| crystal | system | method | remark | quadrupole coupling C_Q of ¹⁷O [MHz] |
|---|---|---|---|---|
| melt-quenched amorphous InGaZnO4 (quench rate 3 K/ps) | O atom (bonded to 2 Ga and 1 Zn; 3.96 Å from the defect) at interstitial H (charge -1; as H on metal; nearest metals In at 1.8 Å, Ga at 2.1 Å, Ga at 2.6 Å, Ga at 2.8 Å and Ga at 2.8 Å) | HSE06 on r²SCAN geometries | such values missed their lab check; a learned potential made the glass; usually not the lowest form at this charge; includes a lasting rearrangement of the glass | 4.84 |